Simulation summary

DFT-PBEsol gives the +0.5%-strained Os/Co2/Ag1 heterostructure an elastic strain energy stored in the magnetic film and capping layer of 1.58 J m⁻².